| compound | method | remark | log10(k1/s⁻¹), forward step, T = 200 °C | log10(k1/s⁻¹), forward step, T = 300 °C | log10(k1/s⁻¹), forward step, T = 400 °C |
|---|---|---|---|---|---|
| the reaction Mo(PF2)2(PF3)3* → Mo(PF2)(PF3)3* + PF2* on Mo(110) | harmonic transition-state theory on RPBE//rev-vdW-DF2 | a bond is so stretched that an adsorbate may be little more than its pieces; the path may not begin at the reactant's pose | 9.0 | 9.8 | 10.3 |